Compound	Space group	Theory	Remark	Heat of formation [eV/atom]
tetragonal Nb5W4Mo	P4/mmm	optB88-vdW	doubtful: it includes the strain energy of another functional's geometry	-0.05